Simulation summary

r2SCAN gives Ge2Mn2Nd (space group I4/mmm) a G of 56 GPa and a modulus of elasticity in tension of 136 GPa.